Computed values

GGA-PBEsol predicts that the (110) surface of TiMnFePt (space group F-43m) (4.2 Å film) (remark: doubtful) has a density of states within about 0.2 eV of the Fermi level of 1.099 states/eV per atom, a spin polarisation near the Fermi level of 19.94 % and a largest spin moment on one atom of 3.300 μB.

GGA-PBEsol gives a slab model of the (001) surface of Mg₂Sc₂Zr (about 11 Å thick (on the ordered crystal's own axes), with Li for the outermost Mg) a density of states within about 0.2 eV of the Fermi level of 0.996 states/eV per atom.

mBEEF predicts that SrCoNi2 (space group R-3m) has a density of states within about 0.2 eV of the Fermi level of 0.800 states/eV per atom, a mean Fermi velocity of 3.907 10⁵ m/s, a spin polarisation near the Fermi level of -54.69 % and a largest spin moment on one atom of 1.856 μB.

MS0 predicts that a freestanding sheet of Cu₂MoCl₆ (space group R3) (1 layer) has a density of states within about 0.2 eV of the Fermi level of 0.504 states/eV per atom, a spin polarisation near the Fermi level of 99.87 % and a largest spin moment on one atom of 1.997 μB.

DFT-LDA predicts that a slab model of the (100) surface of ZrAu₂ (about 7 Å thick) has a density of states within about 0.2 eV of the Fermi level of 0.865 states/eV per atom.

HSE06 hybrid DFT gives the (0001) face of Sr₃IrN₃ (space group P6₃/m) (10.5 Å film) a density of states within about 0.2 eV of the Fermi level of 0.662 states/eV per atom.

DFT-LDA gives Cr₃Mn₄ (space group I4/mmm) a density of states within about 0.2 eV of the Fermi level of 1.364 states/eV per atom.

r2SCAN meta-GGA gives the (010) face of NiAuZn₃ (space group P2₁/m) (7.3 Å film) a density of states within about 0.2 eV of the Fermi level of 0.371 states/eV per atom.

r2SCAN meta-GGA predicts that the (0001) face of IrZnIn₂ (space group P6₃/mmc) (8.6 Å film) has a density of states within about 0.2 eV of the Fermi level of 0.455 states/eV per atom.

optB86b-vdW predicts that the (110) surface of ScHfN2 (space group P4/mmm) (11.2 Å film) has a density of states within about 0.2 eV of the Fermi level of 0.286 states/eV per atom.

BLYP predicts that the (0001) surface of Pt3Pd2Zn4 (space group P-3m1) (8.0 Å film) (remark: doubtful) has a density of states within about 0.2 eV of the Fermi level of 0.254 states/eV per atom.

DFT-LDA predicts that MgY2 (space group Cmcm) has a density of states within about 0.2 eV of the Fermi level of 1.185 states/eV per atom.

GGA-PBEsol predicts that a slab model of the (001) surface of PaCl₄ (about 8 Å thick, with Br for the outermost Cl) (remark: doubtful) has a density of states within about 0.2 eV of the Fermi level of 1.252 states/eV per atom and a spin polarisation near the Fermi level of 99.76 %.

mTASK gives AuAgCu2 (space group Pmmm) a density of states within about 0.2 eV of the Fermi level of 0.247 states/eV per atom and a mean Fermi velocity of 11.56 10⁵ m/s.

HISS gives the (110) face of ScHfCo₂ (space group P4/mmm) (8.8 Å film) a density of states within about 0.2 eV of the Fermi level of 0.340 states/eV per atom, a spin polarisation near the Fermi level of 34.31 % and a largest spin moment on one atom of 1.689 μB.

GGA-PBEsol predicts that the (11-20) surface of CaCuZnAl (space group R3m) (4.2 Å film) has a density of states within about 0.2 eV of the Fermi level of 0.738 states/eV per atom.